Calculated properties

| Compound | System | Method | Remark | Result |
|---|---|---|---|---|
| reaction of Si(SiH3)2F-SiH3 (a silicon cluster model) with H3O⁺ in water that hydrolyzes the Si–Si bond | 3 further explicit waters, etchant at 1 mol/L, associative path | DLPNO-CCSD(T)/CBS//B3LYP-D4 plus ωB97M-V/SMD solvation | this method missed its lab check; a structure keeps a stray imaginary mode; probably too high, as the hydronium must stay beside the bond | G(adduct intermediate) − G(separated reactants) at 25 °C 104.7 kJ/mol |
| Al(acac)Cl adsorbed on Al/Cu-terminated η2-CuAl(001) (axes b < c < a) | acac: acetylacetonate | rev-vdW-DF2 | - | nearest surface Cu distance from adsorbate Al 2.37 Å; shortest adsorbate-surface Al-Al bond length 2.84 Å; nearest surface Al distance from adsorbate O 1.88 Å; nearest surface Al distance from adsorbate C 2.11 Å; max. C-C bond length (adsorbate) 1.52 Å; max. Al-O bond length (adsorbate) 1.86 Å |
| amorphous oxide of In and Ga in the atomic ratio 2:1 | O atom (bonded to 3 In; 3.78 Å from the defect) at interstitial H (charge +1; as a hydroxyl; nearest metals In at 2.5 Å, In at 2.5 Å, In at 2.6 Å, In at 2.9 Å and Ga at 3.0 Å) | r²SCAN | such values missed their lab check; a learned potential made the glass | ¹⁷O quadrupole coupling constant (C_Q) 4.77 MHz; EFG asymmetry parameter η 0.72 |
| (Al, Nb) co-doped SrZrO3 perovskite (1 Al and 1 Nb on Zr sites per 8 f.u.) | lowest arrangement found, stress-free, space group P-1, pseudocubic axes a ≤ b ≤ c | GGA-PBEsol | the same calculation in PBEsol on the r2SCAN+rVV10 structure missed its lab check | ion-clamped dielectric constant in the a direction 4.71; high-frequency dielectric constant along b 4.71; cc component of the high-frequency dielectric tensor ε_∞ 4.71 |
| O vacancy with added 2 H near the interface of La-doped HfO2/SiO2 on Si(001) | 0.2 Å into the amorphous HfO2 from interface 2, the first interface of SiO2 with HfO2 | r²SCAN | one site in one model; this method missed its lab check | equilibrium O-H bond length, charge state +2 0.969 Å; harmonic O-H stretching-mode wavenumber (q = +2) 3691 cm-1; anharmonic oxygen-hydrogen stretching wavenumber, charge +2 3508 cm-1; harmonic O-D bond-stretching wavenumber, charge state q = +2 2687 cm-1; anharmonic ν(O-D), q = +2 2590 cm-1 |
| CH3CNCH2(a) → CH3CNCH(a) + H(a) on CoSi2(110)-Co/Si | - | harmonic transition-state theory on r2SCAN+rVV10//rev-vdW-DF2 | the same calculation in rev-vdW-DF2 missed its lab check on barriers | log10 of the forward rate coefficient in s⁻¹ at 200 °C 5.0; log10 of the forward rate coefficient in s⁻¹ at 300 °C 6.5; log10 of the forward rate coefficient in s⁻¹ at 400 °C 7.5; 300 °C reverse rate constant per site at unit coverages, log10(k/s⁻¹) 7.2 |
| amorphous In-Ga-Zn oxide (In:Ga:Zn = 3:1:1) | O atom (bonded to 1 In, 1 Ga and 2 Zn; 3.42 Å from the defect) at an O vacancy (charge 0; the missing O was bonded to 2 In and 2 Zn; nearest metals In at 1.6 Å, In at 1.8 Å, Zn at 2.3 Å, Zn at 2.5 Å and Zn at 3.2 Å) | LAK on r2SCAN geometries | such values missed their lab check; a learned potential made the glass; includes a lasting rearrangement of the glass | ¹⁷O quadrupole coupling constant (C_Q) -2.52 MHz |
| gallium mononitride | Mn(Ga)–Li(Ga) complex, charge -2, Cs symmetry | PBEsol at r2SCAN's lattice | - | average distance between the defect Li atom and 3 neighboring N atoms 2.020 Å |
| HfO2, tetragonal, S.G. P42/nmc, cation sites 6.25% Sc and 3.12% Mo | stress-free, one quasi-random Hf29Sc2MoO64 cell | r²SCAN | not checked against measurements; the tetragonal cell is distorted, and is tetragonal only on average | average high-frequency dielectric constant ε_∞ 4.79 |
| amorphous oxide of In and Zn in the atomic ratio 5:1 | O atom (bonded to 4 In; 2.97 Å from the defect) at an O vacancy holding one H (charge -1; as H on metal; the missing O was bonded to 3 In; nearest metals In at 1.7 Å, In at 1.9 Å, In at 2.3 Å, Zn at 3.0 Å and In at 3.8 Å) | LAK on r2SCAN geometries | such values missed their lab check; a learned potential made the glass; it may ionize in a larger cell; metals trap two of the electrons, and in HSE06 such forms are almost never as stable as charge +1 | ¹⁷O quadrupole coupling constant (C_Q) 2.26 MHz |
| TiN(111) slab capped by a complete layer of NH in place of the next N plane | O atom (in CH3O3S, which has no bond to the surface; bonded to S; accepting an H bond from N; one of 3 alike) of reacted MeSO3H (split into CH3O3S (with no bond to the surface) and H (on N)), coverage 1.08 per nm² | PBEsol ΔSCF on r2SCAN+rVV10 geometries | its lab check passed, but had no case like this; an idealized termination; other products may be lower; the hole is probably overscreened in this small cell | BE(O 1s) relative to the Fermi edge with single-line experimental calibration 531.50 eV |
| gaseous [GaI3]2 | name: gallium triiodide dimer | binary-encounter-Bethe (BEB) theory on Hartree-Fock orbitals with an ωB97M-V threshold | this method missed its lab check | maximum total ionisation cross section by electron impact 34.2 Å² |